Simulation summary

Q: What does HSE06 on r2SCAN geometries give for an O atom (bonded to 2 In, 1 Ga and 1 Zn; 3.15 Å from the defect) at an O vacancy (charge +2; the missing O was bonded to 1 In and 2 Ga; nearest metals Ga at 1.9 Å, Ga at 2.2 Å, In at 2.3 Å, Zn at 2.8 Å and Zn at 2.9 Å) in glassy InGaZnO$_4$ (remark: such values missed their lab check; a learned potential made the glass)?
A: The ¹⁷O quadrupole coupling constant (C_Q) is -1.27 MHz.

Task: estimate the PBE0-D3(BJ)/SMD//B3LYP-D4 result for the Si(OH)$_3$-NHSiH$_3$ + H2O reaction in aqueous solution (H$_2$PO$_4$⁻-assisted Si–N cleavage, silicon nitride cluster model) (3 further explicit waters, etchant at 1 mol/L, associative path) (remark: this method missed its lab check).
Answer: reactant-complex free energy at 25 °C, referenced to the free reactants 0.9 kJ mol⁻¹, Gibbs free energy of the first transition state (Si-O bond formation) relative to the separated reactants at 25 °C 53.1 kJ mol⁻¹, G$_{rel}$ of the 1st intermediate (adduct, T = 25 °C, referenced to separated reactants) 36.0 kJ mol⁻¹, Gibbs free energy of the second intermediate (adduct) relative to the separated reactants at 25 °C 19.2 kJ mol⁻¹, relative Gibbs energy of TS3 (Si-N scission, 25 °C, separated reactants = 0) 33.5 kJ mol⁻¹ and ΔG$_{PC}$ relative to isolated reactants (T = 25 °C) -33.1 kJ mol⁻¹

Q: What does unimolecular rate theory on r2SCAN-D4//PBE0-D3(BJ) give for gaseous WBr3 (10 Pa in 100 Pa of N2) (remark: the same calculation in ωB97M-V missed its lab check on main-group rates; a ground state's spin is unsure)?
A: The upper bound on the total one-step unimolecular decomposition rate constant, as log10(k/s⁻¹), at 100 °C is -37.3, the upper bound on the total one-step unimolecular decomposition rate constant, as log10(k/s⁻¹), at 200 °C is -26.8, the upper bound on the total one-step unimolecular decomposition rate constant, as log10(k/s⁻¹), at 300 °C is -20.0 and the upper bound on the total one-step unimolecular decomposition rate constant, as log10(k/s⁻¹), at 400 °C is -15.3.

Q: What does DFT (PBEsol) give for delta-Ni$_5$Ga$_3$ (with the a axis shorter than b) (remark: not checked against measurements)?
A: The Sharvin conductance per unit area through the (001) plane is 0.594 ×10¹⁵ S/m², the Sharvin conductance per unit area through the (100) plane is 0.645 ×10¹⁵ S/m², the Sharvin conductance per unit area through the (010) plane is 0.499 ×10¹⁵ S/m², the Sharvin conductance per unit area through the (110) plane is 0.576 ×10¹⁵ S/m², the Sharvin conductance per unit area through the (101) plane is 0.598 ×10¹⁵ S/m² and the Sharvin conductance per unit area through the (011) plane is 0.586 ×10¹⁵ S/m².

Q: What does DFT (r2SCAN) give for polar orthorhombic Hf$_{0.5}$Zr$_{0.5}$O$_2$ (space group 29) with cation-site Zn at 6.25% and compensating O vacancies on 3.12% of the O sublattice (stress-free, one quasi-random Hf15Zr15Zn2O62 cell, uniform polarization reversal through the tetragonal structure) (remark: the same calculation in r2SCAN+rVV10 missed its lab check; real films switch at far lower fields)?
A: The intrinsic coercive field for forward switching, from the steepest slope of the energy path is 10.6 MV/cm and the backward intrinsic coercive field (maximum-slope estimate from the switching path) is 8.1 MV/cm.

Q: What does RPBE on rescaled r2SCAN geometries give for the substitutional Al-Ti pair (both on Cu sites) in Cu (Fm-3m, cubic) (108-site supercell, 2.72 Å apart, on lattice sites 2.53 Å apart, sharing 4 host neighbours) (remark: the same calculation in r2SCAN missed its lab check on indium's pairs in Cu and Ag)?
A: The binding energy E$_b$ (positive values indicate an attractive interaction) is -0.071 eV.

Q: What does RPBE at r2SCAN's lattice give for the $\mathrm{Sr_{Hf}}$-$\mathrm{N_{O}}$ associate in o-HfO$_2$ (Pca2$_1$, orthorhombic) (charge 0, at a 3-fold site of O, C1 symmetry)?
A: The N-O bond distance at the defect site is 1.406 Å.

Q: What does DD-PBE0 give for an intact N$_2$ molecule in the interstitial space of amorphous In–Ga–Zn oxide (In/Ga/Zn = 5/1/3) (at a site beside a void where it rests at charge 0 as an N2 molecule, with N bonded to Zn at 2.24 Å, and N bonded to no metal, Fermi level at the conduction band minimum, against N2 gas) (remark: a learned potential made the glass; not checked against measurements; without dispersion; one site in one model)?
A: The E^f (q = 0) is 1.82 eV.

Q: What does r2SCAN+rVV10 give for vacancy-compensated Co-doped Hf$_{0.5}$Zr$_{0.5}$O$_2$ (monoclinic, P21/c) with 3.12% Co on cation sites and 1.56% vacancies on O sites (stress-free, one quasi-random Zr16Hf15CoO63 cell) (remark: not checked against measurements)?
A: The energy relative to the polar o-phase (Pca2_1) is -39.3 meV per formula unit.

Task: estimate the r2SCAN+rVV10 result for Sc-doped wurtzite AlN with Sc on 25% of cation sites ((0001) film at -3% biaxial strain, one quasi-random Al36Sc12N48 cell, uniform polarization reversal through the layered hexagonal structure) (remark: not checked against measurements).
Answer: activation barrier for ferroelectric switching 529.9 meV per formula unit and energy of the switched state referenced to the as-built state, dopants staying on the same sites 4.1 meV per formula unit

Task: estimate the hybrid DFT (HSE06) result for the point defect $\mathrm{Cu_{Si}}$ in sinoite (Si$_2$N$_2$O) (charge -2, spin 1/2, about C1 symmetry, nucleus: Si with 1 O at 1.63 Å and 3 N at 1.65 to 1.74 Å, 2.98 Å from the atom with the most spin) (remark: the isotropic part lacks core polarization).
Answer: ²⁹Si a$_{iso}$ 5.43 MHz and b(²⁹Si) (A∥ = a + 2b) 0.47 MHz

Q: What does ωB97M(2)//PBE0-D3(BJ) give for the gas-phase reaction InMe2(nPr) → InHMe2 + propene (remark: not checked against measurements)?
A: The 298 K reaction enthalpy is 93.1 kJ mol⁻¹.

Task: estimate the RPBE on rescaled r2SCAN geometries result for an added oxygen atom in amorphous WN (mean over cells, without zero-point energy) (remark: not checked against measurements; the glass itself settled at a site, which makes this unsure; a learned potential made the glass).
Answer: incorporation energy per atom at the most stable site (triplet O$_2$ gas reference) -2.00 eV

Q: What does ωB97X-D3(BJ) give for gaseous SiH2MeCl⁻ (doublet, anion of: chloro(methyl)silane) (remark: the ion is at best metastable)?
A: The lowest spin population from Hirshfeld analysis for a terminal hydrogen attached to the silicon centre is 0.02, the highest Hirshfeld spin population on one terminal hydrogen atom bound to the central silicon is 0.11, the Hirshfeld spin on the Me ligand is 0.05 and the Hirshfeld atomic spin population of chlorine is 0.18.

Task: estimate the binary-encounter-Bethe (BEB) theory on Hartree-Fock orbitals with an ωB97M-V threshold result for gaseous IrOBr2 (name: dibromooxoiridium) (remark: not checked against measurements; its ionization threshold is unsure; Hartree-Fock's electronic state may differ from DFT's).
Answer: total electron-impact ionization cross section at 70 eV 12.9 Å², total electron-impact ionization cross section at 100 eV 12.6 Å², total electron-impact ionization cross section at 200 eV 10.1 Å², total electron-impact ionization cross section at 500 eV 5.96 Å² and total electron-impact ionization cross section at 1000 eV 3.63 Å²

Task: estimate the B2GP-PLYP-D3(BJ)//ωB97X-D3(BJ) result for gaseous Ge(NH2)3 (name: triamidogermanium) (remark: not checked against measurements).
Answer: vertical ionization energy 7.19 eV, IP_ad 6.01 eV, vertical electron affinity 0.78 eV, adiabatic EA 1.47 eV and anion VDE 2.02 eV

Q: What does LC-ωPBE-D3(BJ)/SMD//B3LYP-D4 give for the aqueous cleavage of the Si-O bond of Si(CH3)(OH)2-OSi(OH)3 (a cluster model of a low-k organosilicate) by water (3 further explicit waters, in pure water, associative path) (remark: this method missed its lab check; the change with temperature is unreliable)?
A: The base-10 logarithm of the per-bond Eyring rate (s⁻¹) in neat water at 80 °C is -3.9 and the base-10 logarithm of the per-bond Eyring rate (s⁻¹) in neat water at 160 °C is -2.7.

Q: What does rev-vdW-DF2 give for the reaction RhH* + H* → Rh* + H2* on Si-terminated MnP-type RhSi(011) (axes b < a < c) (remark: this method puts whole depositions too far uphill)?
A: The surface reaction energy ΔE, each adsorbate in its own cell is 0.70 eV.

Task: estimate the r2SCAN+rVV10 result for an otherwise bare anatase TiO$_2$(101) slab carrying 1.7 adsorbed HF per nm² (1.16 nm² cell).
Answer: E$_{VBM}$ − E$_{vac}$ of the slab -7.81 eV and LUMO level of the slab relative to vacuum -5.05 eV

Task: estimate the transition-state theory on r2SCAN+rVV10 result for an isolated Ru adatom on 2 ML of pseudomorphic Ru on Ir(111) (remark: not checked against measurements; the added element's arrangement is assumed).
Answer: hop frequency per pathway in the easiest direction at 25 °C 370 s⁻¹, hop frequency per pathway in the easiest direction at 100 °C 39000 s⁻¹, hop frequency per pathway in the easiest direction at 250 °C 8.1e+06 s⁻¹ and hop frequency per pathway in the easiest direction at 400 °C 1.6e+08 s⁻¹

Q: What does DFT (r2SCAN) give for Mg substituting for Al at the Σ3 (112)[1-10] symmetric tilt grain boundary in RuAl with the CsCl structure (substituting on the most compressed Al site, one solute atom per 0.87 nm²) (remark: not checked against measurements; the host has moments that may be an artifact)?
A: The energy of the segregated solute minus that of the solute on a substitutional site in bulk RuAl is -0.13 eV.

Q: What does PBEsol (partly with r2SCAN force constants) + T-matrix and Boltzmann transport give for the point defect $\mathrm{Sr_{Ga}}$ in alpha-GaN (charge -1, no free-carrier scattering, averaged over directions) (remark: the same calculation in r2SCAN missed its lab check on dopants that give free carriers; the defect's scattering is probably a little low; from a small supercell, whose images affect the defect strongly)?
A: The defect concentration for a 10% reduction in lattice thermal conductivity at room temperature is 3.6e+18 per cm³ and the defect concentration for a 50% reduction in lattice thermal conductivity at room temperature is 6.6e+19 per cm³.

Q: What does DD-PBE0 on HSE06 geometries give for B on Si's site next to interstitial Cr in diamond cubic Si (Fd-3m) (charge +1, spin 2, about Cs symmetry, nucleus: Si with 4 Si at 2.36 to 2.42 Å and 1 Cr at 2.82 Å, 2.82 Å from the atom with the most spin, mean of 2 alike)?
A: The net spin within the atom's Voronoi cell is 0.049 electrons.

Q: What does ωB97M-V//r2SCAN+rVV10 give for iPrOH adsorbed on bare Ge(100), with buckled dimers (p(2×2)) (coverage 0.78 per nm², intact) (remark: the same calculation in r2SCAN+rVV10 missed its lab check)?
A: The adsorption energy, defined as E(adsorbate/surface) − E(surface) − E(free adsorbate) is -1.16 eV.